GGA-PBEsol gives trigonal RhNiAl3 (space group P3m1) a lowest optical phonon at the zone centre (negative if imaginary) of 188.5 cm⁻¹.
RPA@r2SCAN predicts that Zr2NiSi2 (space group Immm) has a formation energy of -0.87 eV/atom.